Calculated properties

PBEsol predicts that a 2-ML-thick Ni film grown pseudomorphically on Ru(0001) (remark: the added element's arrangement is assumed) has a work function φ of 4.97 eV. PBEsol predicts that Al(111) with its surface lattice biaxially compressed by 1.5% has a work function φ of 4.18 eV. PBEsol gives O(0.25 ML)/Rh(111) (remark: the added element's arrangement is assumed) a work function φ of 5.74 eV. r2SCAN predicts that the (10-10) surface of Hf (space group P63/mmc) (16.6 Å slab, relaxed in the 1×1 cell, cut between atomic planes 1.84 Å apart) (remark: r2SCAN probably overstates the clean faces' magnetism) has a work function φ of 3.87 eV. Experiment gives Hf (cubic, Im-3m) a work function of 3.53 eV (high-temperature phase, wire heated in vacuum, thermionic emission). RPBE on rescaled PBEsol geometries gives a (311) slab of cubic W (space group Im-3m, #229) (non-reconstructed, misoriented from the (211) plane) (remark: not checked against measurements) a work function φ of 3.93 eV. Measurements on the (311) surface of W (Im-3m) find a work function of 4.5 eV (bcc, single crystal, (311) face, probe-hole field emission microscopy). r2SCAN gives a (01-12) slab of hexagonal NTa (space group P-6m2, #187) (WC-type structure, 16.3 Å slab, cut between atomic planes 0.42 Å apart, with N outermost on one side and Ta on the other, reconstructed in a cell of 2.94 × 11.69 Å) (remark: r2SCAN probably overstates the clean faces' magnetism) a work function φ (on the side cut with N outermost) of 3.87 eV and a work function φ (on the side cut with Ta outermost) of 4.22 eV. r2SCAN predicts that cleavage through a sheet of Ta on Ti sites in the (100) plane of TiN (space group Fm-3m) (2.79 Ta per nm² or 1 per 4 primitive cells of the plane, neutral cell, cut between atomic planes 2.12 Å apart, with Ti and N outermost on both sides, with Ta on the relaxed surface after cleaving) has a work function φ (of the face with Ta) of 2.77 eV. r2SCAN predicts that cleavage through a sheet of Ti on Co sites in the (111) plane of CoSi2 (space group Fm-3m) (fluorite-type structure, 2.05 Ti per nm² or 1 per 4 primitive cells of the plane, neutral cell, cut between atomic planes 1.53 Å apart, with Si outermost on both sides, with Ti on the relaxed surface after cleaving) has a work function φ (of the face with Ti) of 4.73 eV. r2SCAN predicts that cleavage through a sheet of Zr on Cu sites in the (100) plane of cubic Cu (space group Fm-3m, #225) (1 Zr per 4 primitive in-plane unit cells (planar density 3.92 × 10¹⁴ cm⁻²), electrically neutral cell, cleaved between layers initially 1.79 Å apart, Zr on the relaxed fracture surface) has a work function φ (of the face with Zr) of 3.52 eV. r2SCAN+rVV10 on rescaled PBEsol geometries predicts that a (650) slab of cubic Ir (space group Fm-3m, #225) (non-reconstructed, misoriented from the (110) plane) (remark: not checked against measurements) has a work function φ of 5.00 eV. In the lab, Ir (fcc, Fm-3m) shows a work function of 5.27 eV (298 K). r2SCAN predicts that a (10-10) slab of hexagonal AlCTi2 (space group P63/mmc, #194) (MAX-phase structure, 15.9 Å slab, relaxed in the 1×1 cell, a corrugated cut whose sides interlock by 0.88 Å, with Al outermost on both sides) (remark: r2SCAN probably overstates the clean faces' magnetism) has a work function φ of 4.06 eV. LDA on rescaled PBEsol geometries gives a (375) slab of NiSi2 (fluorite structure, unreconstructed, vicinal to (111), terraces terminated by a complete Si-Ni-Si trilayer, most stable edge termination in PBEsol at mid-range chemical potentials, lowest-coordinated atom 5-fold Si, Si excess of 1 per period relative to bulk plus terraces) (remark: not checked against measurements) a work function φ of 4.87 eV.